DFT results

r²SCANh gives InAl15Si8Se8 (space group C2) a heat of formation of -0.38 eV atom⁻¹.
r²SCAN, against HSE06's band edges gives Au_Zn in monoclinic Mg₂S₃Zn (space group Cc) a donor ionisation energy (EC − ED) of 3.49 eV, an acceptor CTL w.r.t. VBM of 1.64 eV and an ionization energy of the deepest defect level, measured from the nearer band edge of 1.64 eV.
DFT-r2SCAN predicts that Fe4Ir (space group I4/m) has an equilibrium crystal shape (ECS) elongation of 1, a Wulff shape flatness of 1, a surface energy weighted by Wulff facet area fractions of 2.613 J/m2, an energy of formation of a 5 nm nanocrystal of 0.117 eV atom⁻¹ and a particle sphericity from the Wulff construction of 0.97.
RPBE gives the (001) facet of monoclinic trinickel tetraselenide an adsorption energy of CO calculated with the RPBE functional of -0.34 eV, an adsorption energy of COOH calculated with the RPBE functional of 0.34 eV and a difference in adsorption energies ΔΔE_ads(CO − COOH) at the RPBE level of -0.69 eV.
DD-r²SCANH with spin-orbit coupling predicts that tausonite (strontium titanate) has a lowest direct band-to-band transition energy minus band gap in DD-r2SCANH of 0.35 eV.
DFT-r2SCAN predicts that Ca2GeO4 (space group I41/acd) has a bulk modulus K of 152 GPa.
DFT-r2SCAN predicts that monoclinic Dy₂Ge₄Ta₃ (space group P2₁/c) has a mean atomic volume of 18.5 Å³ per atom.
the study of adsorption in HSE06 (starting from r²SCAN's structures) predicts that the (0001) facet of rhombohedral PSe₂Zr₂ (space group R3̄m) has a ΔE_H* (HSE06) of 0.90 eV.
r²SCAN+rVV10 gives monoclinic Li₂S₃Te (space group P2₁/c) an elastic shear modulus of 22 GPa and a tensile modulus of 52 GPa.
r²SCAN+rVV10 gives KTl(CN)4 (space group I41/a) a net magnetization of 0.00 μB/atom.
DFT-r2SCAN predicts that Zn12Ti23GeO60 (space group Cm) has a ρ of 3.83 g/cc, an energy above the lowest-energy combination of other phases of 121 meV per atom and a cohesive energy (E_coh) of 5.87 eV atom⁻¹.
r²SCAN+rVV10 predicts that the (111) facet of cubic B₁₂Pa (space group Fm3̄m) has a surface energy γ of 3.33 J/m2.